Calculated properties

Q: What does DFT-r2SCAN give for an In atom (with a share of the trapped electrons; neighbours O at 2.12, 2.18, 2.25 and 2.54 Å; nearest metal Zn at 3.33 Å; 2.82 Å from the defect) at interstitial H (charge -1; as a hydroxyl; nearest metals Ga at 2.3 Å, In at 2.7 Å, In at 2.8 Å, In at 3.1 Å and Ga at 3.2 Å) in amorphous In-Ga-Zn oxide (In:Ga:Zn = 2:3:1) (remark: a learned potential made the glass; it may ionize in a larger cell; metals trap two of the electrons, and in HSE06 such forms are almost never as stable as charge +1)?
A: The defect-induced increase in the s-electron population of the atom's sphere is 0.19.

Task: estimate the DFT-r2SCAN result for a Ga atom (with a share of the trapped electrons; neighbours O at 1.94, 1.95, 1.97 and 2.19 Å; nearest metal In at 2.81 Å; 1.69 Å from the defect) at an O vacancy with one H 2.6 Å away (charge -1; as H on metal; the missing O was bonded to 3 In and 1 Zn; the metals nearest to the vacant site are Ga at 1.7 Å, In at 1.7 Å, In at 2.5 Å, In at 2.9 Å and Zn at 3.2 Å) in amorphous oxide with a metal composition of In:Ga:Zn = 4:1:1 (remark: a learned potential made the glass; metals trap two of the electrons, and in HSE06 such forms are almost never as stable as charge +1).
Answer: defect-induced increase in the s-electron population of the atom's sphere 0.08

Q: What does DFT-r2SCAN give for an In atom (with a share of the trapped electrons; neighbours O at 2.10, 2.14, 2.21 and 2.57 Å; nearest metal Ga at 2.67 Å; 1.56 Å from the defect) at an O vacancy with one H 2.0 Å away (charge -1; as H on metal; the missing O was bonded to 1 In and 2 Ga; the metals nearest to the vacant site are Ga at 1.5 Å, In at 1.6 Å, Ga at 2.3 Å, Ga at 3.3 Å and Zn at 3.6 Å) in amorphous oxide with a metal composition of In:Ga:Zn = 1:4:1 (remark: a learned potential made the glass; metals trap two of the electrons, and in HSE06 such forms are almost never as stable as charge +1)?
A: The defect-induced increase in the s-electron population of the atom's sphere is 0.13.

Q: What does DFT-r2SCAN give for an In atom (with a share of the trapped electrons; neighbours O at 2.11, 2.12, 2.17 and 2.20 Å; nearest metal Zn at 2.60 Å; 2.17 Å from the defect) at an O vacancy with one H 3.7 Å away (charge -1; as H on metal; the missing O was bonded to 1 In, 1 Ga and 2 Zn; the metals nearest to the vacant site are Zn at 1.6 Å, In at 2.0 Å, In at 2.2 Å, Zn at 2.3 Å and Ga at 3.0 Å) in amorphous oxide with a metal composition of In:Ga:Zn = 4:2:3 (remark: a learned potential made the glass; it may ionize in a larger cell; metals trap two of the electrons, and in HSE06 such forms are almost never as stable as charge +1)?
A: The defect-induced increase in the s-electron population of the atom's sphere is 0.07.

Q: What does DFT-r2SCAN give for an In atom (with a share of the trapped electrons; neighbours O at 2.10, 2.17, 2.21 and 2.33 Å; H at 1.93 Å; nearest metal In at 2.98 Å; 1.68 Å from the defect) at an O vacancy holding one H (charge -1; as H on metal; the missing O was bonded to 3 In; nearest metals In at 1.7 Å, In at 1.8 Å, In at 2.2 Å, Zn at 3.1 Å and In at 3.2 Å) in amorphous InGaZnO4 (remark: a learned potential made the glass; it may ionize in a larger cell; metals trap two of the electrons, and in HSE06 such forms are almost never as stable as charge +1)?
A: The defect-induced increase in the s-electron population of the atom's sphere is 0.05.

Task: estimate the DFT-r2SCAN result for a Ga atom (with a share of the trapped electrons; neighbours O at 1.86, 1.90, 2.04 and 2.17 Å; nearest metal In at 2.71 Å; 1.86 Å from the defect) at an O vacancy with one H 2.8 Å away (charge -1; as H on metal; the missing O was bonded to 2 In and 2 Ga; the metals nearest to the vacant site are In at 1.8 Å, Ga at 1.9 Å, In at 2.2 Å, Ga at 2.5 Å and Ga at 3.6 Å) in amorphous In-Ga-O with In:Ga = 2:1 (remark: a learned potential made the glass; metals trap two of the electrons, and in HSE06 such forms are almost never as stable as charge +1; includes a lasting rearrangement of the glass).
Answer: defect-induced increase in the s-electron population of the atom's sphere 0.10

Q: What does DFT-r2SCAN give for a Ga atom (with a share of the trapped electrons; neighbours O at 1.90, 1.94 and 1.99 Å; nearest metal Zn at 2.47 Å; 1.79 Å from the defect) at an O vacancy holding one H (charge -1; as H on metal; the missing O was bonded to 1 Ga and 3 Zn; nearest metals Zn at 1.7 Å, Ga at 1.8 Å, Zn at 2.1 Å, Zn at 2.1 Å and Ga at 3.4 Å) in amorphous oxide with a metal composition of In:Ga:Zn = 1:3:6 (remark: a learned potential made the glass; it may ionize in a larger cell; metals trap two of the electrons, and in HSE06 such forms are almost never as stable as charge +1)?
A: The defect-induced increase in the s-electron population of the atom's sphere is 0.15.